Computed values

[r²SCAN] Si-doped Σ7(111) twist grain boundary in fcc Cu, preferred segregation site, areal solute density 1/1.16 nm⁻²: shortest Si-Cu distance from the solute = 2.43 Å, Bader partial charge of the Si impurity atom = 0.10 e, Voronoi volume VV of solute Si = 11.5 Å3
[r²SCAN] interfacial Si at coincident Cu(111)/Ti(0001), most favourable solute site, one atom per 0.66 nm² of interface, 4:3 surface-cell matching, twisted by 30°, Ti lattice strained -0.6% and -0.6% (remark: an idealized interface, with no sites tried inside the Ti): shortest Si-Cu distance from the solute = 2.38 Å, shortest Si-Ti distance from the solute = 2.75 Å, Voronoi volume VV of solute Si = 12.0 Å3